{"formula": "ordered Zr0.25Ti0.75N", "sg": "Pm-3m, cubic", "case": "V(N) (q = 0) (next to 6 Ti), simulation box of 32 atoms", "xc": "r2SCAN meta-GGA", "mean outward displacement of first-shell atoms from the defect site [Å]": 0.140, "maximum host-atom displacement [Å]": 0.140}
{"formula": "Cd6S3Se2Te", "sg": "Cm, monoclinic", "case": "S(Se) (q = 0) (site 2 of 2), simulation box of 36 atoms", "xc": "DFT (PBEsol)", "mean outward displacement of first-shell atoms from the defect site [Å]": -0.085, "maximum host-atom displacement [Å]": 0.099}
{"formula": "KBi2", "sg": "Fd-3m, cubic", "case": "K(Bi) (q = 0), simulation box of 24 atoms", "xc": "r2SCAN meta-GGA", "mean outward displacement of first-shell atoms from the defect site [Å]": 0.059, "maximum host-atom displacement [Å]": 0.111}
{"formula": "Ti2CuAl", "sg": "Pmmm, orthorhombic", "case": "Ti(Cu) (q = 0), simulation box of 32 atoms", "xc": "DFT (PBEsol)", "mean outward displacement of first-shell atoms from the defect site [Å]": 0.026, "maximum host-atom displacement [Å]": 0.089}
{"formula": "SnZrGe2Si2N8", "sg": "Pm, monoclinic", "case": "Zr(Si) (q = 0) (site 2 of 2), simulation box of 28 atoms", "xc": "DFT (PBE)", "mean outward displacement of first-shell atoms from the defect site [Å]": 0.228, "maximum host-atom displacement [Å]": 0.418}
{"formula": "TaNbN", "sg": "Cm, monoclinic", "case": "V(N) (q = 0) (site 2 of 2), simulation box of 27 atoms", "xc": "DFT (PBE)", "mean outward displacement of first-shell atoms from the defect site [Å]": 0.010, "maximum host-atom displacement [Å]": 0.032}
{"formula": "ordered Zr0.5Ti0.5N", "sg": "Amm2, orthorhombic", "case": "V(Ti) (q = 0) (site 1 of 3), simulation box of 24 atoms", "xc": "r2SCAN meta-GGA", "mean outward displacement of first-shell atoms from the defect site [Å]": 0.112, "maximum host-atom displacement [Å]": 0.138}
{"formula": "ordered In0.5Ga0.25Al0.25N", "sg": "I-4, tetragonal", "case": "V(In) (q = 0) (site 1 of 2), 32-atom supercell at +1.5% (001) epitaxial strain", "xc": "DFT (PBEsol)", "mean outward displacement of first-shell atoms from the defect site [Å]": 0.348, "maximum host-atom displacement [Å]": 0.350}
{"formula": "In3NPSb", "sg": "P3m1", "case": "neutral N vacancy, 24-atom cell", "xc": "DFT (PBEsol)", "mean outward displacement of first-shell atoms from the defect site [Å]": -0.124, "maximum host-atom displacement [Å]": 1.114}
{"formula": "TaN", "sg": "P-3m1", "case": "neutral N vacancy, 36-atom cell", "xc": "r2SCAN meta-GGA", "mean outward displacement of first-shell atoms from the defect site [Å]": 0.033, "maximum host-atom displacement [Å]": 0.035}
{"formula": "Hf8C3N5", "sg": "P-1, triclinic", "case": "C(N) (q = 0) (site 3 of 3), simulation box of 32 atoms", "xc": "r2SCAN meta-GGA", "mean outward displacement of first-shell atoms from the defect site [Å]": -0.006, "maximum host-atom displacement [Å]": 0.035}
{"formula": "Ni3Zn2Al", "sg": "P4/mmm", "case": "neutral Zn-on-Al antisite, 24-atom cell", "xc": "DFT (PBE)", "mean outward displacement of first-shell atoms from the defect site [Å]": 0.013, "maximum host-atom displacement [Å]": 0.025}
{"formula": "CdZnSSe", "sg": "Pmm2", "case": "neutral Zn-on-Cd antisite, under +0.75% of biaxial strain in the (100) plane ({100} on the underlying tetragonal axes), 32-atom cell", "xc": "DFT (PBEsol)", "mean outward displacement of first-shell atoms from the defect site [Å]": -0.152, "maximum host-atom displacement [Å]": 0.161}
{"formula": "Cu5Zn8", "sg": "I-43m", "case": "neutral Zn vacancy (11-fold site), 26-atom cell", "xc": "DFT (PBE)", "mean outward displacement of first-shell atoms from the defect site [Å]": -0.105, "maximum host-atom displacement [Å]": 0.520}
{"formula": "Zr4C3N", "sg": "Pm-3m", "case": "neutral C vacancy, 32-atom cell", "xc": "DFT (PBEsol)", "mean outward displacement of first-shell atoms from the defect site [Å]": 0.083, "maximum host-atom displacement [Å]": 0.086}
{"formula": "NbHfTe4", "sg": "P-6m2, hexagonal", "case": "Hf(Nb) (q = 0), simulation box of 24 atoms", "xc": "rev-vdW-DF2", "mean outward displacement of first-shell atoms from the defect site [Å]": 0.062, "maximum host-atom displacement [Å]": 0.123}
{"formula": "NiFe", "sg": "Fmmm, orthorhombic", "case": "V(Ni) (q = 0) (next to 6 Fe and 6 Ni), simulation box of 32 atoms", "xc": "DFT (PBEsol)", "mean outward displacement of first-shell atoms from the defect site [Å]": -0.028, "maximum host-atom displacement [Å]": 0.068}
{"formula": "ordered WS1.5Te0.5", "sg": "P3m1, trigonal", "case": "V(S) (q = 0) (site 2 of 3), simulation box of 24 atoms", "xc": "PBE+D3(BJ)", "mean outward displacement of first-shell atoms from the defect site [Å]": -0.072, "maximum host-atom displacement [Å]": 0.088}
{"formula": "ReW2NbS8", "sg": "Pmm2, orthorhombic", "case": "neutral rhenium on the sulfur site (site 3 of 4), 24 atoms/cell", "xc": "rev-vdW-DF2", "mean outward displacement of first-shell atoms from the defect site [Å]": 0.045, "maximum host-atom displacement [Å]": 0.204}
{"formula": "ordered Sn0.375Si0.125Ge0.5", "sg": "P3m1, trigonal", "case": "Sn(Si) (q = 0), simulation box of 32 atoms", "xc": "DFT (PBE)", "mean outward displacement of first-shell atoms from the defect site [Å]": 0.148, "maximum host-atom displacement [Å]": 0.168}
{"formula": "RhIr3O8", "sg": "Cmmm, orthorhombic", "case": "Rh(Ir) (q = 0) (site 1 of 2), simulation box of 24 atoms", "xc": "DFT-LDA", "mean outward displacement of first-shell atoms from the defect site [Å]": 0.007, "maximum host-atom displacement [Å]": 0.012}
{"formula": "ζ-Nb2O5", "case": "V(O) (q = 0) (next to 3 Nb), simulation box of 28 atoms", "xc": "DFT (PBE)", "mean outward displacement of first-shell atoms from the defect site [Å]": 0.047, "maximum host-atom displacement [Å]": 0.211}
{"formula": "rock-salt LiBr", "sg": "Fm-3m", "case": "neutral Br vacancy, 54-atom cell", "xc": "r2SCAN meta-GGA", "mean outward displacement of first-shell atoms from the defect site [Å]": -0.052, "maximum host-atom displacement [Å]": 0.052}
{"formula": "NaYS2", "sg": "R-3m, rhombohedral", "case": "V(Na) (q = 0), simulation box of 28 atoms", "xc": "r2SCAN meta-GGA", "mean outward displacement of first-shell atoms from the defect site [Å]": 0.048, "maximum host-atom displacement [Å]": 0.049}